Computed values

We ran harmonic transition-state theory on rev-vdW-DF2 on the elementary step CH3CH2OH* → CH3CH2O* + H* on F-covered Ru(0001) with 11.8 preadsorbed F atoms per nm² (supercell area of 1.02 nm²) (remark: this method missed its lab check on clean surfaces' barriers) and found that its log10 of the forward rate constant in s⁻¹ (200 °C) is -6.4, its log10 of the forward rate constant in s⁻¹ (300 °C) is -3.0, its log10 of the forward rate constant in s⁻¹ (400 °C) is -0.5, its log10 of the backward rate constant in s⁻¹ (300 °C, per site at unit coverages) is 5.3 and its log10 of the reaction probability per collision from the gas (300 °C, if the layer doesn't block it) is -7.2.

We ran HISS on Ag_Zn in cubic ZnS (overall spin moment 1 μB when the defect charge is 0, 0 μB when it is -1) (remark: such values missed their lab check) and found that its emission width at 0 K (electron capture at charge 0) is 0.22 eV and its emission width at 0 K (hole capture at charge -1) is 0.20 eV.

We ran rev-vdW-DF2 on the band of the Al-F stretch of F bonded to two Al (one mode per cell) at the reacting site after the step MoF6 → MoF5* + F* on pristine Al(111) (1.1 nm² surface cell) (remark: not checked against measurements; the product may have lower forms) and found that its infrared intensity (per cell, field normal to the surface) is 1.6 km/mol.

We ran r2SCAN-D4//ωB97X-D3(BJ) on the product complex of the gas-phase ligand exchange WH(O)F3 + SiH4 → WH2(O)F2 + SiH3F (singlet) (remark: not checked against measurements) and found that its enthalpy at 298 K relative to the separated reactants is -18.4 kJ/mol.

When an O atom (bonded to 2 In, 1 Ga and 1 Zn; 3.67 Å from the defect) at interstitial H (charge +1; as a hydroxyl; nearest metals Ga at 2.3 Å, Ga at 2.4 Å, Ga at 2.7 Å, Ga at 3.0 Å and Ga at 3.0 Å) in amorphous In-Ga-Zn oxide (In:Ga:Zn = 1:4:1) is calculated with LAK on r2SCAN geometries (remark: such values missed their lab check; a learned potential made the glass), the quadrupole coupling C_Q of ¹⁷O is -2.10 MHz.

When the C_O–Ca_Al pair in sapphire (Al2O3) (charge state +1) is calculated with DFT-r2SCAN (remark: such values missed their lab check), the initial-state O 1s binding-energy shift from the perfect crystal (one atom 2.2 Å from the defect's centre) is 1.49 eV, the initial-state O 1s binding-energy shift from the perfect crystal (one atom 2.5 Å from the defect's centre) is 0.03 eV, the initial-state O 1s binding-energy shift from the perfect crystal (one atom 2.6 Å from the defect's centre) is 1.56 eV, the initial-state O 1s binding-energy shift from the perfect crystal (one atom 2.7 Å from the defect's centre, the lower in value of 2 sorts there) is -0.43 eV, the initial-state O 1s binding-energy shift from the perfect crystal (one atom 2.7 Å from the defect's centre, the higher in value of 2 sorts there) is 0.94 eV and the initial-state O 1s binding-energy shift from the perfect crystal (one atom 2.8 Å from the defect's centre) is -0.25 eV.

We ran optB86b-vdW on a bilayer of MoSiGeN4 (N-Ge-N-Mo-N-Si-N from the bottom) on WSi2N4 sliding from AbBcBbA BcCaCcB to AbBcBbA CaAbAaC stacking (bottom-up stacking notation, uppercase anions, strained into a commensurate 1×1 cell) (remark: not checked against measurements) and found that its lattice constant is 2.930 Å, its change in the electrostatic potential step (vacuum above minus below) is -222.6 mV, its switchable 2D polarization (half the magnitude of the change in the vertical dipole per area) is 0.986 pC/m and its peak interlayer shear stress (out of AbBcBbA BcCaCcB stacking) is 565 MPa.

When S_Te in Bi3SbTe6 (R-3m, No. 166) (chemically ordered alloy, 6c lattice site, 3-fold coordinated by Bi at an average of 3.07 Å, atoms exchanged with the pure elemental phases) is calculated with r2SCAN+rVV10 with HSE06 band edges (remark: not checked against measurements), the formation energy with Fermi level in mid gap is -0.01 eV and the most stable charge with Fermi level in mid gap is 0.00 e.

We ran HSE06 on r2SCAN geometries on an O atom (bonded to 3 In and 1 Ga; to 2 In, 1 Ga and 1 Zn without the defect; 2.17 Å from the defect) at an O vacancy holding one H (charge -1; as H on metal; the missing O was bonded to 2 In and 1 Ga; nearest metals Ga at 2.0 Å, In at 2.4 Å, In at 2.4 Å, Zn at 3.1 Å and Ga at 3.1 Å) in a-In–Ga–Zn–O with cation ratio In:Ga:Zn = 2:1:3 (remark: such values missed their lab check; a learned potential made the glass; it may ionize in a larger cell; metals trap two of the electrons, and in HSE06 such forms are almost never as stable as charge +1; includes a lasting rearrangement of the glass) and found that its quadrupole coupling C_Q of ¹⁷O is -2.38 MHz.

When a surface F atom (bonded to Si, and to Zr of the adsorbate; 0.5 Å below the adsorbate-free surface's top heavy atom) beside intact adsorbed ZrCl4 on amorphous SiO2 with 4.1 F per nm² (coverage 0.69 per nm²) is calculated with HSE06 ΔSCF on r2SCAN+rVV10 geometries (remark: its lab check passed, but had no case like this; one small patch, and a learned potential made the glass; the surface is metastable, as it has a lower form), the core-level F 1s binding energy (from the vacuum level of the adsorbate-free surface, calibrated to one measured line) is 693.82 eV.

When gaseous Ge(NH2)(dmamp) (name: amido(1-dimethylamino-2-methyl-2-propoxo)germanium) is calculated with binary-encounter-Bethe (BEB) theory on G0W0 levels//ωB97X-D3(BJ) (remark: not checked against measurements), the electron energy at the peak of the ionization cross section is 73 eV.

We ran optB88-vdW//rev-vdW-DF2 on the splitting of surface-bound CH3F into surface-bound CH3 and one fluorine adatom on the silicon/titanium-terminated (131) face of C54 TiSi2 (a-axis shortest, c-axis longest) (remark: the same calculation in rev-vdW-DF2 missed its lab check; a structure isn't fully relaxed) and found that its activation barrier from the adsorbed reactant is 0.44 eV and its energy of the transition state relative to the gas-phase reactant is -0.41 eV.

When an O vacancy near the amorphous Al2O3/β-Ga2O3(-201) interface (6.0 Å into the β-Ga2O3 from interface 1, total charge +2, reaction: H in the O vacancy + H on a nearby anion → the vacancy + H2) is calculated with DFT-HSE06 (remark: one path at one site in one model; not checked against measurements), the forward barrier is 1.16 eV, the reverse barrier is 0.56 eV and the reaction energy (final less initial state) is 0.60 eV.

When the reaction Sc(Me-amd)Cp2* → ScCp2* + Me-amd* on Al/Sc-terminated Al3Sc(111) precovered with 2.0 (Cp) per nm² (2.03 nm² cell, Me-amd: N,N'-dimethylacetamidinate) is calculated with r2SCAN+rVV10//rev-vdW-DF2 (remark: the same calculation in rev-vdW-DF2 missed its lab check on clean surfaces' barriers; the barrier may be too high, as the path starts above the reactants' lowest state; the layer rearranges into a higher form than its reference, and a lower one may exist; DFT didn't follow the whole path), the activation barrier from the adsorbed reactant is 2.84 eV and the energy of the transition state relative to the gas-phase reactant is 1.79 eV.

When an O atom (bonded to 1 In and 2 Ga; 3.18 Å from the defect) at an O vacancy holding one H (charge -1; as H on metal; the missing O was bonded to 2 In, 1 Ga and 1 Zn; nearest metals In at 2.1 Å, Zn at 2.1 Å, Ga at 2.3 Å, In at 2.9 Å and Ga at 3.4 Å) in a-In–Ga–Zn–O with cation ratio In:Ga:Zn = 2:3:1 is calculated with DFT-r2SCAN (remark: not checked against measurements; a learned potential made the glass; it may ionize in a larger cell; metals trap two of the electrons, and in HSE06 such forms are almost never as stable as charge +1; without the cell's charged background, about 0.2 eV higher per unit of positive charge; with the core hole its sign may differ), the initial-state O 1s binding-energy shift (relative to its element's mean in the defect-free film) is 0.35 eV and the initial-state O 1s binding-energy shift (relative to the same atom without the defect) is 0.08 eV.

When an O atom (neighbours Ga at 1.85 Å (which has 3 O), Ga at 1.92 Å (5 O), Ga at 1.99 Å (5 O); 3.5 Å from the defect) at an O vacancy holding one H (charge -1; as H on metal; the missing O was bonded to 2 Ga and 2 Zn; nearest metals Ga at 1.8 Å, Zn at 2.1 Å, Zn at 2.1 Å, Ga at 2.4 Å and Ga at 3.3 Å) in amorphous gallium zinc oxide with an atomic Ga:Zn ratio of 2:1 is calculated with DFT-r2SCAN (remark: such values missed their lab check; a learned potential made the glass; metals trap two of the electrons; includes a lasting rearrangement of the glass), the quadrupole coupling C_Q of ¹⁷O is 3.48 MHz and the field-gradient asymmetry η is 0.61.

We ran DFT-r2SCAN on an O atom (bonded to 1 In and 3 Ga; to 1 In and 2 Ga without the defect; 3.62 Å from the defect) at interstitial H (charge -1; as a hydroxyl; nearest metals Zn at 2.5 Å, In at 2.6 Å, In at 2.7 Å, In at 2.7 Å and In at 2.7 Å) in amorphous InGaZnO4 (cooled at 3 K/ps) (remark: such values missed their lab check; a learned potential made the glass; metals trap two of the electrons, and in HSE06 such forms are almost never as stable as charge +1; includes a lasting rearrangement of the glass) and found that its quadrupole coupling C_Q of ¹⁷O is 2.24 MHz and its field-gradient asymmetry η is 0.50.

We ran DFT-r2SCAN on the O_P–O_P pair in zincblende GaP (F-43m, No. 216) (charge +2, C2v symmetry, local vibrational mode: the 3rd highest of 6 found about its light atoms, shared by the defect's O and O) (remark: may lie within the host's longitudinal optical band) and found that its harmonic wavenumber is 419 cm-1, its harmonic wavenumber (64-site cell, one k-point) is 416 cm-1 and its harmonic wavenumber (¹⁸O in place of ¹⁶O at both of the defect's O) is 402 cm-1.

We ran LAK on r2SCAN geometries on Ge (Fd-3m) substitutionally doped with 1.4×10²¹ cm⁻³ Se (3.12 at.%) (periodic dopants in the neutral charge state, undoped r2SCAN lattice vectors, spin-orbit effects omitted, bottom of the conduction band taken at L) (remark: not checked against measurements; its carriers are neither clearly free nor bound) and found that its calculated mean energy of the impurity band in the gap (above the valence band edge) is 0.85 eV, its calculated bottom of the impurity band in the gap (above the valence band edge) is 0.14 eV, its calculated top of the impurity band in the gap (above the valence band edge) is 1.09 eV, its filling of the impurity band in the gap is 95 %, its share on Se of the impurity band in the gap is 12 % and its share on Se's neighbors of the impurity band in the gap is 42 %.

We ran HISS on V_O + F near the interface of o-Hf0.5Zr0.5O2(100) on amorphous SiO2 (within orthorhombic-phase Hf0.5Zr0.5O2 at a distance of 5.9 Å from interface 1) (remark: one site in one model; not checked against measurements) and found that its passivation reaction energy (negative if exothermic) exchanging atoms with F2 molecules (Fermi level at mid-gap of orthorhombic Hf0.5Zr0.5O2) is -5.49 eV and its passivation reaction energy (negative if exothermic) from HF, releasing 1/2 H2 (Fermi level at mid-gap of orthorhombic Hf0.5Zr0.5O2) is -2.45 eV.

When the reaction Cu(dmap)2* → Cu(dmap)* + dmap* on Al/Cu-terminated θ-CuAl2(101) (dmap: 1-dimethylamino-2-propoxide) is calculated with rev-vdW-DF2 (remark: this method missed its lab check; a bond is so stretched that an adsorbate may be little more than its pieces; it probably has a faster way to split), the activation barrier from the adsorbed reactant is 0.22 eV.

When Cl_O in amorphous In-Ga oxide (In:Ga = 3:1) is calculated with HSE06 (relaxed in HSE06) (remark: a learned potential made the glass; not checked against measurements; some sites trap no further electrons; some of its traps are shallow in r2SCAN, and may ionise in a larger cell), the standard deviation over sites of the transition level (+1/-1) is 0.47 eV.

We ran r2SCAN with semicore states on an In atom (bonded to 5 O at 2.10 to 2.24 Å) in amorphous In-Ga-Zn oxide (In:Ga:Zn = 10:1:1) (defect-free, quenched sample 7) (remark: such values missed their lab check, which had only other elements; a learned potential made the glass; the sign means little, as η is near 1) and found that its quadrupole coupling C_Q of ¹¹⁵In is 220 MHz.

When interstitial H near the interface of SiO2 on Si0.5Ge0.5(001) strained to Si (0.9 Å into the amorphous SiO2 from interface 2, bonded to 1 O at charge +1, bonded to 1 Si at charge -1, Fermi level at the VBM of Si0.5Ge0.5, against H2 molecules) is calculated with DFT-r2SCAN (remark: one site in one model; its rebonding leaves an atom further out short of a bond; not checked against measurements), the formation energy (charge 0) is 1.16 eV.

We ran DD-PBE0 on HSE06 geometries on the Mg_Al–Ti_Al pair in w-AlN (charge -1, spin 1/2, about Cs symmetry, nucleus: Al with 4 N at 1.87 to 1.91 Å, 3.18 Å from the atom with the most spin, mean of 2 alike) and found that its quadrupole coupling eQVzz/h of ²⁷Al is -2.78 MHz and its net spin on the atom (in its Voronoi cell) is 0.006 electrons.

We ran optB88-vdW//rev-vdW-DF2 on the reaction SiClI* → SiI* + Cl* on Si-terminated HfSi(210) (axes b < c < a) (remark: not checked against measurements) and found that its reaction energy (each species adsorbed separately) is -0.30 eV.

When interstitial O in HfZrO4 (Pc) (net spin 0 μB at charge +2 and 1 μB at charge +1, in a metastable form at charge +2) is calculated with HSE06 + one-dimensional multiphonon theory (remark: one charge is never the lowest (negative U); one vibration describes it poorly; the host also self-traps holes; such values missed their lab check badly, and real capture can be far faster), the direct multiphonon capture cross-section at 300 K (hole capture at charge +1) is 1.2e-24 cm², the direct multiphonon capture cross-section at 450 K (hole capture at charge +1) is 7.9e-22 cm² and the direct multiphonon capture coefficient at 300 K (hole capture at charge +1) is 9.2e-18 cm³/s.

We ran DFT-r2SCAN on interstitial C near the interface of SiO2 on the polar faces of 4H-SiC (model 3) (4.8 Å into the amorphous SiO2 from interface 1, the Si face, (0001), of 4H-SiC against SiO2, bonded to 1 O + 1 Si at charge +2, bonded to 1 O + 2 Si at charge -2) (remark: one site in one model; includes a wider rearrangement of the stack; the defect moves or rebonds away from this site; its depth differs with its charge; the same calculation in HSE06 missed its lab check) and found that its effective correlation energy U (charge +1) is -0.85 eV and its effective correlation energy U (charge 0) is 3.32 eV.

We ran rev-vdW-DF2 on SiCl4 adsorbed on Si-terminated CoSi2(111) precovered with 9.0 Cl per nm² (supercell area of 1.12 nm²) (remark: the surface itself rearranges; may include a further rebuilding of the surface) and found that its Cl-Si bond length within the adsorbate is 2.04 Å.

We ran RPA@PBEsol//r2SCAN+rVV10 on RuO4/chlorinated m-HfO2(-111) with 2.3 terminal + 6.9 bridging Cl nm⁻² (molecularly adsorbed at 0.76 per nm²) (remark: not checked against measurements) and found that its adsorption energy (negative if bound) is -0.31 eV.

When a Ga atom (bonded to 4 O at 1.85 to 1.87 Å) in a-In–Ga–Zn–O with cation ratio In:Ga:Zn = 1:1:2 (undefected host, quenched structure no. 7) is calculated with LAK on r2SCAN geometries (remark: such values missed their lab check; a learned potential made the glass), the quadrupole coupling C_Q of ⁷¹Ga is -6.3 MHz.

We ran DFT-PBEsol on Co (P63/mmc, No. 194) (tensile loading in the [10-11] direction, uniaxial stress state) (remark: this method missed its lab check) and found that its ideal tensile strength (first peak of the true stress) is 17.7 GPa and its ratio of the ideal strength to the Young's modulus is 0.059.